Computed values

formula	symmetry	system	functional	remark	result
Ba3HfTi2O9	P4/mmm	-	PBEsol	-	conduction-band effective mass 0.63 m_e
chromium mononitride	P-6m2	+2.4% biaxial strain in the (11-20) plane, other dimensions held	PBE	-	density of electronic states g(E) within roughly 0.2 eV on either side of the Fermi level 0.743 states/eV per atom; average Fermi velocity 3.163 10⁵ m/s; energy relative to the unstrained structure 24.72 meV/atom; mean in-plane stress σ$_∥$ (positive = tensile) 20.32 GPa
AlScN$_2$	P4/mmm	+2.4% biaxial strain in the (100) plane, other dimensions held	PBEsol	-	mean nearest-neighbour distance 2.173 angstrom; minimum first-shell coordination distance d$_{min}$ of Al 2.173 angstrom; distance from aluminum to the furthest atom in its first coordination sphere 2.209 angstrom
WMo3N2	Pmm2	-	LDA	-	atomic volume 11.7 Å3/atom
PbAgAs	P4$_2$/mmc	at 3 GPa	AM05	doubtful	density of electronic states g(E) within roughly 0.2 eV on either side of the Fermi level 0.267 states/eV per atom
Mn$_3$CrNaO$_8$	P-1	-	PBE	-	net magnetic moment μ 0.00 μ_B/atom
RuPtO4	Cmmm	+1% uniaxial strain along [010]	PBE	-	density of electronic states g(E) within roughly 0.2 eV on either side of the Fermi level 0.612 states/eV per atom
Mo$_3$Ta	R-3m	-	EAM (force field)	-	atomic volume 16.1 Å3/atom